First-principles data

* (100)-oriented tetragonal Sn2ZrHfS8 surface (I-4m2), 12.5 Å film: LDA (remark: doubtful: it includes the strain energy of another functional's geometry) E_surf 0.46 J/m²
* rhombohedral Ti4SrO8 (R-3m), point defect La_Sr, 1 in 4: OFR2 electronic density of states near the Fermi level (within about 0.4 eV) 0.561 states/eV per atom
* rhombohedral CoV3Ta2 (R-3m), neutral point defect N_i, 24-atom cell: HSE06 electronic density of states near the Fermi level (within about 0.4 eV) 0.633 states/eV per atom
* triclinic Ga3AlAg4Te8 (P1): PET-OMat-S (machine-learned potential) B0 32 GPa
* TaWS3Se (Pm): r2SCAN+D3(BJ) electronic density of states near the Fermi level (within about 0.2 eV) 0.350 states/eV per atom
* (11-20)-oriented trigonal AlAuNiZr surface (P-3m1), 10.6 Å film: HSE06 electron work function 4.40 eV
* RuIr3Si2 (Pmc21), Ni substituting for Si (10-fold site), 25% Ni: HISS electronic density of states near the Fermi level (within about 0.4 eV) 0.439 states/eV per atom
* tetragonal Zn4CaSr3 (P4/mmm), point defect W_Ca, 1 in 4: PBEsol electronic density of states near the Fermi level (within about 0.4 eV) 0.718 states/eV per atom